Simulation summary

β-Si3N4, H–vacancy defect pair (H_i–V_N), charge -3, Cs symmetry, local vibrational mode: the 2nd highest of 2, a bend or wag of H across its bond to Si, in a phonon gap | HSE06 at r2SCAN's lattice (remark: its lab check passed, but had no case like this) | harmonic wavenumber ν̃ 796 1/cm